{"formula": "InNiGaF6", "sg": "P312", "xc": "r2SCAN", "remark": "doubtful: two programs disagree under PBEsol", "reciprocal of the direction-averaged inverse hole effective mass [m_e]": 1.497}
{"formula": "LaYbH₂O₄", "sg": "Pm", "xc": "TASK", "remark": "4f levels left out", "median energy of optical transitions [eV]": 11.80}
{"formula": "BaCa2Cu2Si2", "sg": "R-3m", "xc": "optPBE-vdW", "density of electronic states g(E) within roughly 0.2 eV on either side of the Fermi level [states/eV per atom]": 0.633}
{"formula": "Mo₂CrMn", "sg": "Fm3̄m", "xc": "PBEsol", "atomic volume [Å³ per atom]": 13.1}